BLYP predicts that the (110) face of PdPtMn2 (space group Pmmm, no. 47) (slab thickness = 8.9 Å) (remark: not the ground state) has an E_vac − EF of 4.27 eV.

GGA-PBEsol gives the (11-20) face of InZnPtBa (space group R3m, no. 160) (slab thickness = 6.7 Å) a γ_surf of 0.76 J m-2.

r2SCAN meta-GGA gives a neutral Hf interstitial in GaHf3N (space group Cmcm, no. 63) (30 atoms/cell) an electronic density of states near the Fermi level (within about 0.4 eV) of 0.453 states/eV per atom.

HSE06 hybrid DFT predicts that Hf4GeC2P (space group P-6m2) has an electronic density of states near the Fermi level (within about 0.2 eV) of 0.251 states/eV per atom.

r2SCAN meta-GGA predicts that the (10-10) face of In2Sc3Mg (space group P-3m1, no. 164) (slab thickness = 4.3 Å) has a mean nearest-neighbour (NN) spacing of 2.974 Å, a z_max − z_min of the slab's atomic positions of 3.485 Å and a shortest interatomic contact of 2.930 Å.

HISS gives Cl substituting for S in a sheet of SrS2O6 (7.14% Cl) an electron affinity χ of 4.18 eV.

MS-PBEl predicts that the (010) surface of ScZr2P (space group Cmcm) (10.4 Å film) has a calculated electronic band gap of 0.00 eV.

GW (G₀W₀@r²SCAN) predicts that W3Li4Na2O12 (space group P-1, no. 2) (remark: doubtful: the k-mesh, or the interpolation on it, may be too coarse) has a calculated electronic band gap of 7.19 eV.

r2SCAN meta-GGA predicts that the (110) face of Pt4V (space group I4/m, no. 87) (slab thickness = 13.0 Å) has an electronic density of states near the Fermi level (within about 0.2 eV) of 1.174 states/eV per atom.

r2SCAN meta-GGA gives the (11-20) face of Ir3Si2 (space group P-3m1, no. 164) (slab thickness = 4.0 Å) an E_vac − EF of 5.22 eV.

SevenNet-0 (machine-learned potential) gives CrKSeTe (space group R3m, no. 160) (remark: without LO-TO splitting) a maximum zone-center phonon frequency (no LO-TO splitting) of 197 cm^-1.

r2SCAN meta-GGA gives Cu3AsS2Se2 (space group Fmm2, no. 42) a unit cell dimension a of 7.575 Å, a lattice parameter b of 7.705 Å, a unit cell dimension c of 10.80 Å, a theoretical density of 5.138 g/cm³, a mean nearest-neighbour (NN) spacing of 2.303 Å and a mean separation ⟨d⟩ between arsenic and its 4 closest neighbors of 2.356 Å.